Simulation summary

## Cu2AgAu2Zn2 intermetallic (C2/m)
r2SCAN results
Cu 3d partial density of states at the Fermi level per eV per Cu atom: 0.070
Ag 4d partial density of states at the Fermi level per eV per Ag atom: 0.041
Au 5d partial density of states at the Fermi level per eV per Au atom: 0.055
Zn 3d partial density of states at the Fermi level per eV per Zn atom: 0.006

## magnesium nickel indium germanide (Mg3NiIn3Ge2) (P-62m)
r2SCAN results
dip position in the reflection spectrum: 460 nm
R_min at the reflectivity dip: 59 %